Computed values

Within HISS, an interstitial Ir atom (Irᵢ) in GaAs (spin magnetic moments of 1 and 0 μB in charge states 0 and -1, respectively) (remark: other motions may carry the capture; the carrier changes its orbital on the way; such barriers missed their lab check, and real ones can be far lower) is found to have a Marcus barrier for hole capture in charge state -1 of 1.07 eV.

Within HSE06 on r²SCAN geometries, an O atom (bonded to 2 In, 1 Ga and 1 Zn; 2.70 Å from the defect) at an O vacancy holding one H (charge -1; as H on metal; the missing O was bonded to 1 In and 2 Ga; nearest metals Ga at 1.6 Å, Ga at 1.8 Å, In at 2.3 Å, Zn at 3.2 Å and Zn at 3.2 Å) in a-InGaZnO₄ (low density, 4.75 g/cc) (remark: such values missed their lab check; a learned potential made the glass; metals trap two of the electrons, and in HSE06 such forms are almost never as stable as charge +1) is found to have a ¹⁷O C_Q of 4.13 MHz.

the gas-phase reaction Si(NMe2)3(OiPr) → Si(NMe2)2(OiPr) + NMe2 was studied in a collision-limit estimate on ωB97M(2)//PBE0-D3(BJ) (remark: not checked against measurements), where its upper-bound log10 k(p→∞) at 200 °C, with k in s⁻¹ equals -26.1, its upper-bound log10 k(p→∞) at 300 °C, with k in s⁻¹ equals -18.0 and its upper-bound log10 k(p→∞) at 400 °C, with k in s⁻¹ equals -12.3.

the sodium–cadmium neutral-atom pair in isolation (lowest-energy electronic solution found, vs. two non-interacting atoms) was studied in scalar-relativistic CCSD(T) (remark: not checked against measurements), where its interaction energy at a separation of 0.5 Å equals 1035.1 eV, its interaction energy at a separation of 0.6 Å equals 587.5 eV, its interaction energy at a separation of 0.7 Å equals 354.5 eV, its interaction energy at a separation of 0.8 Å equals 225.3 eV, its interaction energy at a separation of 0.9 Å equals 147.9 eV and its interaction energy at a separation of 1 Å equals 96.68 eV.

the transition state of the gas-phase reaction Si(CH3)3(OCH3) + Si(OH)(NH2)3 → Si(CH3)3(OSi(NH2)3) + CH3OH (singlet path; second reactant: a molecular model of a silanol on nitride; surface modeled: silicon nitride) was studied in ωB97X-D3(BJ), where its r_Si–O (breaking bond) equals 1.90 Å, its Mayer bond order for the Si-O bond being cleaved equals 0.66, its r_H–O (breaking bond) equals 1.36 Å, its Mayer bond order for the H-O bond being cleaved equals 0.27, its incipient Si–O bond distance equals 1.97 Å and its Mayer bond order of the developing silicon–oxygen bond equals 0.60.

Within optB88-vdW//rev-vdW-DF2, an atomic Cl adsorbate on the Si-terminated HfSi(210) slab (bulk lattice parameters b < c < a) (remark: the same calculation in rev-vdW-DF2 missed its lab check) is found to have an Ead (negative = bound) of -4.06 eV and an E_f (vs. HCl(g), H₂(g)) of -1.86 eV.

a shorted capacitor of wurtzite Ga0.67Sc0.33N (0001) between N-ended WN(0001) electrodes (8 cation planes thick, ordered alloy with zigzag chains of the rarer cation, NiAs-type WN strained to fit the film, abrupt single-domain model) was studied in LDA on r²SCAN+rVV10 geometries (remark: the same calculation in r2SCAN+rVV10 missed its lab check; an electrode reconstructed; includes any change in the interface's bonding), where its change in the interfacial barrier EC − EF on ferroelectric switching (P away from minus toward the electrode) equals 0.44 eV.

The reaction Si-N + H2O → Si-OH + H-N of one molecule with one Si-N bond in amorphous Si2N2O (at one 1.87 Å bond picked for a low product, with the attacked Si bonded to 1 O and 3 N, and the leaving N to 3 Si at angles of 89° and 153° to the bond) was studied in rev-vdW-DF2 on r²SCAN+rVV10 geometries (remark: not checked against measurements; a learned potential made the glass), where its energy of the pre-reaction complex relative to the gas-phase molecule and the bare glass equals -0.40 eV.

Within ωB97X-D3(BJ), gaseous TaI3⁻ (quartet, anion of: tantalum triiodide) is found to have a Ta–I interatomic distance (central atom to ligand) of 2.691 Å and a ∠I–Ta–I of 119 deg.

Within r²SCAN+rVV10, the reaction Ta(NMe2)5 → Ta(NMe2)4* + NMe2* (Ta(NMe2)5 = pentakis(dimethylamido)tantalum) on clean W(110) surface (slab cell with a surface area of 1.13 nm²) (remark: this method missed its lab check on barriers; the adsorbed molecule has a nearly broken bond) is found to have an energy barrier with respect to the adsorbed state of 0.09 eV.

A Zr atom (in Cl3Zr; bonded to 3 Cl, and to 4 N of the surface) of the adsorbed product of the step N-H* + ZrCl4 → N-ZrCl3* + HCl on β-Si₃N₄(0001) (6.0 NH₂/nm², 6.0 NH/nm²) (surface concentration Γ = 0.67 nm⁻²) was studied in r²SCAN ΔSCF on r²SCAN+rVV10 geometries (remark: its lab check passed, but had no case like this; its calibration, in a metal, may not carry over; the product may have lower forms; less sure, as electrons probably drifted into a level that the hole pulls down; less sure for a transition metal in a compound), where its binding energy Eb of the zirconium 3d5/2 level with respect to the vacuum level of the surface without adsorbates (calibrated to one measured line) equals 185.41 eV.

Within transition-state theory on optB88-vdW//r²SCAN+rVV10, the reaction O-H* + Ru(EtCp)2 → O-Ru(EtCp)* + EtCpH (Ru(EtCp)2 = bis(ethylcyclopentadienyl)ruthenium) at a full inhibitor layer of methanesulfonic acid (bound by MeSO3H + OH* → CH3SO3* + H2O; 3.4 per nm²), less one molecule per cell, on amorphous SiO2 with 4.1 OH per nm² (1.45 nm² cell, gas at 10 Pa) (remark: not checked against measurements; one patch of a glass that a learned potential made; the slab has a lower form; with estimated vibrations) is found to have a 250 °C desorption rate constant of the gaseous product, as log10(k/s⁻¹) of 11.2.